Simulation summary

rock-salt ZnO, uniaxially strained by -1.5% along [111], zero transverse strain
functional: PBEsol+D4
energy difference ΔE with respect to the unstrained lattice: 2.105 meV/atom
axial stress under uniaxial loading (tensile positive): -4.726 GPa

chalcopyrite CuInS2, (100)-plane biaxial strain: -1%
functional: B3LYP
calculated electronic band gap: 1.4 eV
observed: unstrained CuInS2 (tetragonal, I-42d): band gap = 1.5 eV (direct)

monoclinic K3RbCu2Sb2 (potassium rubidium copper antimonide) in Pm
functional: r2SCAN
remark: without LO-TO splitting
top zone-centre optical mode: 244 cm-1

tetragonal Rh-Co-Al compound RhCo3Al4 in P4/mmm
functional: PBEsol
elastic stiffness constant C33: 329.3 GPa
elastic stiffness constant C44: 142.4 GPa
Poisson's ratio (Voigt–Reuss–Hill average): 0.257
vL (polycrystal): 7.168 km/s
transverse elastic wave velocity in the polycrystal: 4.102 km/s
elastic-constant Debye temperature TD: 596.9 K

cubic Y-Pd-Ag compound YPd4Ag in F-43m
functional: r2SCAN
E_form: -0.6 eV/atom

Hf2V2CN3 in Pmm2
functional: r2SCAN
V/N: 11 Å^3/atom

rhombohedral Hg2Zn3Se2Te3 in R3m
functional: HSE06
V/N: 29 Å^3/atom

rhombohedral Al4BSb5 in R3m
functional: PET-OMAD-S (machine-learned potential)
elastic stiffness constant C44: 26.30 GPa
Poisson's ratio (Voigt–Reuss–Hill average): 0.276
empirically predicted hardness HV: 4.377 GPa
vL (polycrystal): 4.562 km/s
transverse elastic wave velocity in the polycrystal: 2.537 km/s
elastic-constant Debye temperature TD: 281.0 K